DFT results

[r2SCAN+rVV10] amorphous SiO2 with 4.1 OH per nm², acetic acid adsorbed, 1.45 nm² cell (remark: one patch of a glass that a learned potential made; the slab has a lower form): shortest distance from the molecule's O to the surface's H = 1.74 Å, shortest distance from the molecule's H to the surface's O = 1.82 Å, net Bader charge of the adsorbed molecule = 0.03 e
[r2SCAN+rVV10] amorphous Al2O3 surface with an OH density of 7.2 nm⁻², Mo(CO)6 adsorbed on a full inhibitor layer of butyltrihydroxysilane (bound by Si(nBu)(OH)3 + OH* → SiC4H11O3* + H2O; 3.6 per nm²), less one molecule per cell,, in-plane cell area 1.11 nm² (remark: one patch of a glass that a learned potential made; the reference layer relaxed to a lower form; the slab has a lower form): shortest distance from the molecule's O to the surface's H = 2.13 Å, height of the precursor's Mo above the undisturbed layer's top heavy atom = -0.6 Å, net Bader charge of the adsorbed molecule = -0.03 e